[r2SCAN meta-GGA] Cs2Mg2Zn6As3P3 (space group C2), C2 order with 67% unlike pairs: atomic volume = 23.2 Å^3/atom
[DFT (PBEsol)] ZrNbGe (space group I4/mmm): atomic volume = 18.1 Å^3/atom
[r2SCAN meta-GGA] TiVO4 (space group Pmn21): formation enthalpy = -2.91 eV per atom
[DFT (PBEsol)] CsKS (space group Pnma): bulk modulus B = 20 GPa
[DFT (PBEsol)] MnRh₅Cu₂ (space group I4/mmm), -0.8% biaxial strain in the (100) plane: atomic volume = 12.7 Å^3/atom
[HSE06 hybrid DFT] LaPdAl (space group Pnma), on the lattice of GdPdAl: density of states N(E) averaged over approximately EF ± 0.4 eV = 0.303 states/eV per atom
[PBEsol+DMFT] V₂AlN (space group P6₃/mmc): largest paramagnetic-state d-shell local moment at long times = 0.205 μ_B, highest instantaneous on-site magnetic moment of the d electrons = 1.839 μ_B, quasiparticle mass enhancement = 1.324
[SevenNet-l3i5 (machine-learned potential)] Mo₃Nb₇ (space group C2/m): G_VRH = 26.67 GPa, modulus of elasticity (Hill average) = 76.56 GPa, Poisson's ratio (Voigt–Reuss–Hill average) = 0.435, longitudinal wave velocity of the polycrystalline aggregate = 5.124 km/s, transverse sound velocity vt of the polycrystalline aggregate = 1.734 km/s, Debye temperature from elastic wave velocities = 225.9 K
[DFT-LDA] PdAl₂ (space group Fm3̄m): formation enthalpy = -0.65 eV per atom
[DFT (PBEsol)] Li3NbS2Se2 (space group Cmm2): Debye temperature from elastic wave velocities = 167.8 K
[DFT (PBEsol)] Li₂MnCl₄ (space group I4̄2m), +2.4% biaxial strain in the (001) plane: max. atomic spin moment ms = 4.330 μ_B, magnetocrystalline anisotropy K per atom (K > 0 for an easy axis) = -0.002 meV per atom, MAE density (easy axis if positive) = -0.012 MJ/m³, orbital moment m_orb of the most strongly magnetic element = 0.003 μ_B, strain energy = 0.568 meV per atom, average in-plane stress (tensile positive) = 0.201 GPa
[HSE06 hybrid DFT] Ta₅VCr₂ (space group I4/mmm): atomic volume = 15.8 Å^3/atom
[rVV10] orthorhombic CHN (space group Imm2) (remark: doubtful: it relaxed to a cell whose proportions differ from the given one's by over 8%): electron effective mass = 0.98 m_e
[r2SCAN meta-GGA] Co₂AuCuSn₄ (space group P3̄m1): bulk modulus B = 113 GPa
[MACE-MPA-0 (machine-learned potential)] Nb₄GaTe₈ (space group F4̄3m): formation enthalpy = -0.48 eV per atom
[PET-OMAD-S (machine-learned potential)] Sc₃Zr₂N₄ (space group R3̄m): G_VRH = 94.89 GPa, modulus of elasticity (Hill average) = 238.9 GPa, stiffness matrix element C11 = 330.9 GPa, stiffness matrix element C12 = 92.58 GPa, stiffness matrix element C13 = 85.91 GPa, stiffness matrix element C33 = 296.7 GPa